| compound | system | functional | remark | energy barrier for the molecule to penetrate the adlayer, relative to the gas phase [eV] |
|---|---|---|---|---|
| Mo((CH3)3CN)2(N(CH3)2)2 adsorbed on Mo(110) precovered with 3.4 N(CH3)2 per nm² | supercell area of 1.75 nm² | r²SCAN+rVV10//rev-vdW-DF2 | a rough estimate, and no saddle | 0.30 |
| SiH4 on the Si-terminated (111) facet of TiSi2 (C54 structure) after preadsorption of 4.4 CH3CH(CH3)O per nm² | supercell area of 1.36 nm² | RPBE//rev-vdW-DF2 | the search may have missed a lower arrangement of the layer; a rough estimate, and no saddle | 1.08 |
| Cu(acac)2 adsorbed on Al-terminated θ-CuAl2(001) precovered with 5.5 C2H5 per nm² | 1.83 nm² cell, acac: acetylacetonate | r²SCAN+rVV10//rev-vdW-DF2 | a rough estimate, and no saddle | 0.54 |
| IrH(PF3)4 adsorbed on Si-terminated IrSi(011) (axes b < a < c) precovered with 5.1 Cl per nm² | 1.57 nm² cell | rev-vdW-DF2 | a rough estimate, and no saddle | 0.57 |